Computed values

Crystal  Space group  Case  Functional  Remark  Result
Mg4Ag2Au4InHg  P2/m  -  DFT-PBEsol  -  average DOS within approximately ±0.4 eV of the Fermi level 0.252 states/eV per atom; maximum phonon frequency at Γ (simulation cell) 260.6 cm⁻¹; mixing energy relative to Mg4Ag6InHg and Mg4Au6InHg in the P2/m structure -32.07 meV/atom
Ta5W4Zn  P4/mmm  (101) surface, 12.7 Å film  DFT-r2SCAN  -  vacuum work function 3.93 eV
MgZn3Te4  -  (11-20) film, about 11 Å thick  DFT-r2SCAN  -  E_vac − E_CBM 3.07 eV
SnPt4Se10  P-3m1  -  rVV10  -  C33 38.70 GPa; C44 17.72 GPa; νH 0.283
Mg3Ir2PdIn3  P-62m  -  DFT-PBEsol  -  incompressibility 111 GPa
TaW2Mo  -  (010)-cut slab, ~11 Å thick, indexed on the ordered crystal's axes, outermost Mo replaced by Ru  DFT-HSE06  -  theoretical electronic band gap 0.00 eV
rhombohedral ordered Sn0.5Ge0.5Se0.5Te0.5  R3m, #160  -  DFT-PBEsol  -  heat of formation -0.26 eV/atom
Cr2FeGaN  P4/mmm  neutral Cr-on-Fe antisite, 30-atom cell, from the pure elements  DFT-HSE06  doubtful: it includes the strain energy of another functional's geometry  formation energy E_f -0.37 eV
wurtzite-stannite Cu2CdSiSe4  -  -  DFT (LDA)  -  theoretical largest eigenvalue gap in the neighborhood of the Fermi level 0.245 eV; theoretical gap between the highest occupied and lowest unoccupied levels 0.245 eV
orthorhombic Hf4CN  Cmmm, #65  hafnium-site tungsten (next to 2 C and 1 N), 1 of 16 replaced  DFT-r2SCAN  -  a-axis length 7.564 Å; unit-cell parameter b 7.497 Å; lattice parameter c 3.268 Å; average bond length at the dopant site (3 nearest neighbors) 2.165 Å; atomic volume change ΔΩ/Ω0 -1.761 %
orthorhombic ScTaCo2Bi2  Pmn21, #31  (010) slab, thickness t = 8.6 Å  r2SCAN+rVV10  -  IP 4.26 eV
SnGe5Si2  Pmm2  Sb substituting for Sn, 1 in 4  DFT (LDA)  doubtful: it includes the strain energy of another functional's geometry  substitution energy 0.74 eV
orthorhombic Rb2P3  Fmmm, #69  neutral phosphorus vacancy defect (site 2 of 2), simulation box of 30 atoms  DFT-r2SCAN  -  average nearest-neighbor outward relaxation at the defect site 0.047 Å; maximum change in position of a host atom 0.090 Å
orthorhombic Zr2TiGeO8  Cmmm, #65  oxygen-site phosphorus (next to 1 Ge and 2 Zr), 1 of 32 replaced  DFT-HSE06  -  substitution energy 7.45 eV
trigonal ordered YCuGe0.5Sn0.5  P3m1, #156  (11-20) slab, thickness t = 6.5 Å  DFT-HSE06  doubtful: it includes the strain energy of another functional's geometry  specific surface energy 1.43 J/m^2
α′-Ag3In  -  indium-site mercury, 1 of 8 replaced  DFT-r2SCAN  -  substitution energy 0.15 eV